Simulation summary

[DFT (r2SCAN)] Zr2InS3 in P-3m1: density of states within about 0.2 eV of the Fermi energy = 0.454 states/eV per atom
[DFT-PBE] AgIn in P-6m2: density of states within about 0.2 eV of the Fermi energy = 0.309 states/eV per atom, average Fermi velocity = 11.09 10⁵ m/s
[PBE+rVV10L] rhombohedral chromium vanadium oxide CrVO3 in R3, on the lattice of TiVO3: density of states within about 0.2 eV of the Fermi energy = 0.755 states/eV per atom, near-E_F spin polarization = 14.32 %, maximum spin magnetic moment on a single atom = 2.653 μ_B
[DFT-PBEsol] orthorhombic zirconium nickel silicide ZrNiSi2 in Pmn2_1, +1.5% biaxial strain in the (100) plane, other dimensions held: density of states within about 0.2 eV of the Fermi energy = 0.295 states/eV per atom, strain energy = 6.496 meV/atom, average in-plane stress (tensile positive) = 4.823 GPa
[PW91] orthorhombic CGeSi4 in Imm2 (remark: doubtful): density of states within about 0.2 eV of the Fermi energy = 0.066 states/eV per atom
[TPSS] Ta2GeTe in Imm2, -3% biaxial strain in the (010) plane: density of states within about 0.2 eV of the Fermi energy = 0.238 states/eV per atom, average Fermi velocity = 3.495 10⁵ m/s
[optB86b-vdW] tetragonal barium calcium niobium oxide BaCaNb2O6 in P4/mmm, on the lattice of SrCaNb2O6 (remark: doubtful): density of states within about 0.2 eV of the Fermi energy = 0.241 states/eV per atom
[DFT-PBEsol] orthorhombic Li3PAs2Cl2 in Fmm2, at 3 GPa (remark: doubtful): density of states within about 0.2 eV of the Fermi energy = 0.159 states/eV per atom
[DFT-PBEsol] C15 Pd2Sr: density of states within about 0.2 eV of the Fermi energy = 0.483 states/eV per atom
[DFT-PBEsol] rhombohedral Zr-Mo-Mn-Ru compound ZrMoMn2Ru4 in R-3m: density of states within about 0.2 eV of the Fermi energy = 0.727 states/eV per atom, near-E_F spin polarization = 58.31 %, maximum spin magnetic moment on a single atom = 3.257 μ_B
[DFT (r2SCAN)] cubic Mg-Cd compound MgCd in Fd-3m, on the lattice of LiCd: density of states within about 0.2 eV of the Fermi energy = 0.309 states/eV per atom, average Fermi velocity = 10.93 10⁵ m/s
[DFT (r2SCAN)] cubic ruthenium bismuth oxide RuBiO3 in Pm-3m: density of states within about 0.2 eV of the Fermi energy = 0.578 states/eV per atom, near-E_F spin polarization = -74.58 %, maximum spin magnetic moment on a single atom = 0.674 μ_B
[DFT-PBE] tetragonal strontium zirconium ruthenium oxide Sr2ZrRuO6 in I4/m, at 4.5 GPa: density of states within about 0.2 eV of the Fermi energy = 0.244 states/eV per atom, near-E_F spin polarization = -97.95 %, maximum spin magnetic moment on a single atom = 1.454 μ_B
[DFT-PBE] hexagonal Ti-Mo-Co compound TiMoCo6 in P-6m2 (remark: doubtful: the average over energy may be far from the value at the Fermi level itself, and can even change the other way): density of states within about 0.2 eV of the Fermi energy = 0.996 states/eV per atom
[DFT-PBE] Cd4SeS3 in Pm-3m (remark: doubtful): density of states within about 0.2 eV of the Fermi energy = 0.062 states/eV per atom
[WC] Ti3Ni3Al2 in Pm, +2% uniaxial strain along [001], other dimensions held: density of states within about 0.2 eV of the Fermi energy = 0.890 states/eV per atom
[vdW-DF-cx] tetragonal Cu2NF in P-4m2: density of states within about 0.2 eV of the Fermi energy = 0.312 states/eV per atom, average Fermi velocity = 3.560 10⁵ m/s
[DFT-PBEsol] V2IrNiSi2 in R3m, on the lattice of V2CoNiSi2: density of states within about 0.2 eV of the Fermi energy = 0.830 states/eV per atom, near-E_F spin polarization = 58.68 %, maximum spin magnetic moment on a single atom = 0.536 μ_B
[DFT-PBEsol] tetragonal Co-Ni-Al compound CoNi3Al4 in P4/mmm, -1.5% biaxial strain in the (001) plane: density of states within about 0.2 eV of the Fermi energy = 0.602 states/eV per atom, strain energy = 2.602 meV/atom, average in-plane stress (tensile positive) = -2.151 GPa
[GFN1-xTB (tight binding)] SiC in P3m1: density of states within about 0.2 eV of the Fermi energy = 0.251 states/eV per atom
[r2SCAN+rVV10] zinc-blende NbN in F-43m: density of states within about 0.2 eV of the Fermi energy = 0.624 states/eV per atom, average Fermi velocity = 4.068 10⁵ m/s
[DFT-PBEsol] C15 Fe2Zr in Fd-3m: density of states within about 0.2 eV of the Fermi energy = 0.847 states/eV per atom, near-E_F spin polarization = -14.38 %, maximum spin magnetic moment on a single atom = 1.737 μ_B; vs lab value: ordered moment = 1.56 μB (MgCu2 type, for Fe)
[RPBE] SnBi in Cmce: density of states within about 0.2 eV of the Fermi energy = 0.566 states/eV per atom
[DFT-PBE] SrAl2NbO6 in R32: density of states within about 0.2 eV of the Fermi energy = 0.502 states/eV per atom
[WC] tetragonal lanthanum palladium iridium silicide La2Pd3IrSi4 in P4mm: density of states within about 0.2 eV of the Fermi energy = 0.560 states/eV per atom
[DFT-PBE] orthorhombic platinum palladium silicide PtPdSi2 in Pmc2_1: density of states within about 0.2 eV of the Fermi energy = 0.249 states/eV per atom
[DFT-PBEsol] NiAu in C2/m, -2% biaxial strain in the (100) plane: density of states within about 0.2 eV of the Fermi energy = 1.171 states/eV per atom, near-E_F spin polarization = -57.30 %, maximum spin magnetic moment on a single atom = 0.328 μ_B, average in-plane stress (tensile positive) = -6.633 GPa
[DFT (LDA)] trigonal barium titanium vanadium sulfide Ba2TiVS6 in P-3m1, +1.5% biaxial strain in the (11-20) plane, other dimensions held (remark: doubtful): density of states within about 0.2 eV of the Fermi energy = 0.343 states/eV per atom
[WC] trigonal zirconium tungsten molybdenum nitride ZrW2MoN4 in P3m1: density of states within about 0.2 eV of the Fermi energy = 0.371 states/eV per atom
[PBE+D4] InAuO in P4/mmm: density of states within about 0.2 eV of the Fermi energy = 0.321 states/eV per atom, average Fermi velocity = 5.151 10⁵ m/s
[DFT-PBEsol] tetragonal Zr-Ag compound Zr2Ag in I4/mmm: density of states within about 0.2 eV of the Fermi energy = 0.618 states/eV per atom, average Fermi velocity = 4.096 10⁵ m/s
[PBEsol+D3(BJ)] orthorhombic lithium lanthanum lead phosphide LiLaPbP2 in Pmmm: density of states within about 0.2 eV of the Fermi energy = 0.299 states/eV per atom